Calculations on the reaction of the F⁻ anion with the silicon nitride model compound Si(NHSiH₃)(NH₂)₂-NH₂ to break the Si–N bond under aqueous conditions (1 M etchant, 3 more waters treated explicitly, associative channel) with B3LYP-D4/C-PCM (remark: this method missed its lab check; ωB97M-V's Si-N barriers are far below those from measured etch rates) yield a Gibbs energy rise at 25 °C (between the two points that set ωB97M-V's barrier) of 77.6 kJ/mol.
With B3LYP-D4/C-PCM, we obtain for the aqueous cleavage of the Si-O bond of Si(OH)3-OB(OH)2 (a cluster model of borosilicate glass) by H3PO4 (3 further explicit waters, etchant at 1 mol/L, associative path) (remark: this method missed its lab check) a Gibbs energy rise at 25 °C (between the two points that set ωB97M-V's barrier) of 58.2 kJ/mol.
Calculations on the aqueous cleavage of the Si-Sn bond of Si(OH)3-SnH3 (a cluster model of SiGeSn) by F⁻ (3 further explicit waters, etchant at 1 mol/L, associative path) with B3LYP-D4/C-PCM (remark: this method missed its lab check) yield a Gibbs energy rise at 25 °C (between the two points that set ωB97M-V's barrier) of 36.3 kJ/mol.
With B3LYP-D4/C-PCM, we obtain for HF₂⁻ attack on a Ge(OH)F₂-OGe(OH)₃ cluster representing GeO₂ with Ge–O bond rupture in aqueous medium (1 M etchant, 3 more waters treated explicitly, associative channel) (remark: this method missed its lab check) a Gibbs energy rise at 25 °C (between the two points that set ωB97M-V's barrier) of 40.5 kJ/mol.
Calculations on the aqueous cleavage of the Ge-N bond of Ge(OH)3-NHGeH3 (a cluster model of germanium oxynitride) by HF2⁻ (3 further explicit waters, etchant at 1 mol/L, associative path) with B3LYP-D4/C-PCM (remark: this method missed its lab check) yield a Gibbs energy rise at 25 °C (between the two points that set ωB97M-V's barrier) of 39.0 kJ/mol.
Calculations on the aqueous oxidation of the In-N bond of In(OH)2(H2O)-NH2 (a cluster model of InN) by H2O2 (3 further explicit waters, etchant at 1 mol/L, multistep oxidation) with B3LYP-D4/C-PCM (remark: this method missed its lab check; the metal has fewer neighbors than in many solids, so may react far more easily than its film; the metal may hold too few waters; ωB97M-V's barriers on metals are below measured ones) yield a Gibbs energy rise at 25 °C (between the two points that set ωB97M-V's barrier) of 126.8 kJ/mol.
Calculations on hydrolytic Si–N scission mediated by aqueous H₃PO₄ in a Si(NH₂)₂F-NHSiH₃ cluster representing silicon nitride (1 M etchant, 3 more waters treated explicitly, associative channel) with B3LYP-D4/C-PCM (remark: this method missed its lab check; probably overstates the barrier, as another protonated group would leave first; ωB97M-V's Si-N barriers are far below those from measured etch rates) yield a Gibbs energy rise at 25 °C (between the two points that set ωB97M-V's barrier) of 94.1 kJ/mol.
With B3LYP-D4/C-PCM, we obtain for the aqueous cleavage of the Si-O bond of Si(OH)3-OSi(OH)3 (a cluster model of SiO2) by OH⁻ (2 further explicit waters, etchant at 1 mol/L, associative path) (remark: this method missed its lab check) a Gibbs energy rise at 25 °C (between the two points that set ωB97M-V's barrier) of 64.7 kJ/mol.
With B3LYP-D4/C-PCM, we obtain for the aqueous cleavage of the Sb-O bond of Sb(OH)2-OSb(OH)2 (a cluster model of the native oxide of a III-V compound of Sb) by H3PO4 (1 M etchant, 3 more waters treated explicitly, associative channel) (remark: this method missed its lab check) a Gibbs energy rise at 25 °C (between the two points that set ωB97M-V's barrier) of -4.0 kJ/mol.
With B3LYP-D4/C-PCM, we obtain for the aqueous cleavage of the Si-N bond of Si(NH2)3-N(CH3)SiH3 (a cluster model of SiCN) by H3PO4 (3 further explicit waters, etchant at 1 mol/L, associative path) (remark: this method missed its lab check; probably overstates the barrier, as another protonated group would leave first; ωB97M-V's Si-N barriers are far below those from measured etch rates) a Gibbs energy rise at 25 °C (between the two points that set ωB97M-V's barrier) of 42.4 kJ/mol.
Calculations on the reaction Si(OSiH₃)(OH)₂-OSiH₃ + HO₂⁻ (aq, Si-O cleavage, anion O-O bond kept, SiO₂ cluster model) (1 M etchant, 3 more waters treated explicitly, associative channel) with B3LYP-D4/C-PCM (remark: this method missed its lab check) yield a Gibbs energy rise at 25 °C (between the two points that set ωB97M-V's barrier) of 80.2 kJ/mol.
With B3LYP-D4/C-PCM, we obtain for the aqueous cleavage of the Si-O bond of SiF2-O in the ring SiF2O(SiH2O)4 (a cluster model of SiO2) by OH⁻ (3 further explicit waters, etchant at 1 mol/L, associative path) (remark: this method missed its lab check) a Gibbs energy rise at 25 °C (between the two points that set ωB97M-V's barrier) of 50.0 kJ/mol.
With B3LYP-D4/C-PCM, we obtain for OH⁻ attack on a Hf(OH)₃-OHf(OH)₃ cluster representing HfO₂ with Hf–O bond rupture in aqueous medium (1 further explicit water, etchant at 1 mol/L, hydrolysis) (remark: this method missed its lab check; the metal has fewer neighbors than in many solids, so may react far more easily than its film; the metal may hold too few waters; with so few waters the separated reactants lie too high, so the etchant seems too reactive; ωB97M-V's barriers on metals are below measured ones; forms with a further bridge, which can be much lower, were left out) a Gibbs energy rise at 25 °C (between the two points that set ωB97M-V's barrier) of 53.7 kJ/mol.
With B3LYP-D4/C-PCM, we obtain for aqueous acid attack by H₃O⁺ on cluster-modeled Ga₂O₃ (GaF₂(H₂O)-OGa(OH)₂(H₂O)) with hydrolytic Ga-O bond rupture (3 extra explicit H2O, [etchant] = 1 M, hydrolysis pathway) (remark: this method missed its lab check; the metal has fewer neighbors than in many solids, so may react far more easily than its film; the metal may hold too few waters; ωB97M-V's barriers on metals are below measured ones; forms with a further bridge, which can be much lower, were left out) a Gibbs energy rise at 25 °C (between the two points that set ωB97M-V's barrier) of 33.1 kJ/mol.
Calculations on the aqueous cleavage of the Si-N bond of Si(NHSiH3)3-NH2 (a cluster model of silicon nitride) by water (helped by HF) (3 further explicit waters, etchant at 1 mol/L, associative path) with B3LYP-D4/C-PCM (remark: this method missed its lab check; ωB97M-V's Si-N barriers are far below those from measured etch rates) yield a Gibbs energy rise at 25 °C (between the two points that set ωB97M-V's barrier) of 63.6 kJ/mol.
Calculations on the aqueous cleavage of the Ge-N bond of Ge(OH)3-NHGe(OH)3 (a cluster model of the oxidised surface of a nitride of Ge) by water (3 further explicit waters, in pure water, associative path) with B3LYP-D4/C-PCM (remark: this method missed its lab check) yield a Gibbs energy rise at 25 °C (between the two points that set ωB97M-V's barrier) of 46.2 kJ/mol.
With B3LYP-D4/C-PCM, we obtain for the aqueous cleavage of the Si-H bond of Si(BH3⁻)(SiH3)(OH)-H (a cluster model of silicon with boron) by water (direct reaction in pure water with 3 more waters included explicitly, no intermediate adduct) (remark: this method missed its lab check) a Gibbs energy rise at 25 °C (between the two points that set ωB97M-V's barrier) of 154.6 kJ/mol.
Calculations on the reaction of HBr with Ga(OH)₂(H₂O)–AsH₂ (model compound for GaAs) that cleaves the Ga–As linkage in aqueous solution (pathway with the new ligand coordinating to the metal first, 3 additional explicit waters, preformed etchant complex at 1 mol/L) with B3LYP-D4/C-PCM (remark: this method missed its lab check; the metal has fewer neighbors than in many solids, so may react far more easily than its film; the metal may hold too few waters; ωB97M-V's barriers on metals are below measured ones) yield a Gibbs energy rise at 25 °C (between the two points that set ωB97M-V's barrier) of 72.6 kJ/mol.
With B3LYP-D4/C-PCM, we obtain for the aqueous cleavage of the Si-Si bond of SiH3-SiH3 (a cluster model of silicon) by F⁻ (3 further explicit waters, etchant at 1 mol/L, associative path) (remark: this method missed its lab check) a Gibbs energy rise at 25 °C (between the two points that set ωB97M-V's barrier) of 108.9 kJ/mol.
With B3LYP-D4/C-PCM, we obtain for Si nitride Si-N bond cleavage by HF₂⁻ (Si(NH₂)(OH)₂-NH₂ cluster, aqueous phase) (1 M etchant, 3 more waters treated explicitly, associative channel) (remark: this method missed its lab check; ωB97M-V's Si-N barriers are far below those from measured etch rates) a Gibbs energy rise at 25 °C (between the two points that set ωB97M-V's barrier) of 40.1 kJ/mol.
With B3LYP-D4/C-PCM, we obtain for the aqueous oxidation of the Si-Si bond of Si(OH)2F-SiH3 (a cluster model of silicon) by peracetic acid (3 further explicit waters, etchant at 1 mol/L, multistep oxidation) (remark: this method missed its lab check) a Gibbs energy rise at 25 °C (between the two points that set ωB97M-V's barrier) of 45.8 kJ/mol.
With B3LYP-D4/C-PCM, we obtain for Ge–H bond cleavage by F⁻ in the germanium cluster model Ge(GeH₃)₃–H in aqueous solution (microsolvated by 3 additional H2O, c(etchant) = 1 mol/L, direct path without an adduct) (remark: this method missed its lab check; ωB97M-V's barriers for Ge and SiGe are far above those from measured etch rates) a Gibbs energy rise at 25 °C (between the two points that set ωB97M-V's barrier) of 172.3 kJ/mol.
Calculations on acid-mediated hydrolysis of the boron–fluorine bond of the [B(OH)₂F–F]⁻ ion by H₃O⁺ in aqueous medium (1 M etchant, +3 explicit H2O, dissociative route) with B3LYP-D4/C-PCM (remark: this method missed its lab check) yield a Gibbs energy rise at 25 °C (between the two points that set ωB97M-V's barrier) of 42.4 kJ/mol.
With B3LYP-D4/C-PCM, we obtain for the HF-assisted hydrolysis of the B–F bond of [B(OH)₂F-F]⁻ in aqueous solution (1 M etchant, +3 explicit H2O, dissociative route) (remark: this method missed its lab check) a Gibbs energy rise at 25 °C (between the two points that set ωB97M-V's barrier) of 51.8 kJ/mol.